Computed values

* zinc-blende SiGe, complex formed by a Ga atom occupying a Si lattice site and the H interstitial (Ga_{Si}–Hᵢ), an ordered alloy, charge -1, spin 1/2, about Cs symmetry, nucleus: Ga with 4 Ge at 2.40 to 2.41 Å, part of the defect, 4.36 Å from the atom with the most spin: r²SCAN on HSE06 geometries (remark: this charge is never the stable one; probably depends on the cell's size) net unpaired spin inside the atomic Voronoi polyhedron 0.004 electrons